Calculated properties

[RPBE] Mn3Ni4Sb3 in Imm2, (110) surface: adsorption energy of whole CO in RPBE = -1.44 eV